GAM predicts that Mg4AgAu5InHg (P2/m) has a near-Fermi-level density of states (DOS, window half-width ≈ 0.4 eV) of 0.267 states/eV per atom and a ΔH_mix relative to Mg4Ag6InHg (P2/m) and Mg4Au6InHg (P2/m) of -7.174 meV per atom.